Task: estimate the HSE06 result for NaLa12Sn2VO24 (space group R3).
Answer: bandgap calculated with spin–orbit coupling (SOC) 1.76 eV

Task: estimate the r²SCANh result for Pb8Ti15TcO39N (space group Cm).
Answer: bandgap calculated with spin–orbit coupling (SOC) 2.16 eV, volumetric mass density 5.91 g/cm3 and signed distance to the hull of all other phases (positive above) 52 meV per atom

Task: estimate the HSE06 result for Ba15Lu15ScIr4O45 (space group P1).
Answer: bandgap calculated with spin–orbit coupling (SOC) 2.83 eV

Task: estimate the r²SCANh result for Sr24MnNbW6N32 (space group Cm).
Answer: bandgap calculated with spin–orbit coupling (SOC) 1.70 eV, volumetric mass density 5.14 g/cm3 and signed distance to the hull of all other phases (positive above) 75 meV per atom